According to RPBE, diffusion of F along the Σ3 (112) symmetric tilt grain boundary with a [1-10] tilt axis in bcc W (remark: the same calculation in r2SCAN missed its lab check) has a segregation energy relative to the most stable site in bulk W (negative = favourable) of -1.04 eV.